the reaction MoO(C2H5)F3* → MoOF3* + C2H5* on Mo(110) / optB88-vdW//rev-vdW-DF2 (remark: the same calculation in rev-vdW-DF2 missed its lab check) / activation energy (E_a) relative to the adsorbed reactant state 0.47 eV
reaction Ru(cymene)(tmm)* → Ru(cyclo[C(C(CH3)2)CHCHC(CH3)CHCH])(tmm)* + H* on Ru(0001), cymene: p-cymene, tmm: trimethylenemethane / RPBE//rev-vdW-DF2 (remark: the reactant is unbound in this method, so this means little) / activation energy (E_a) relative to the adsorbed reactant state 0.38 eV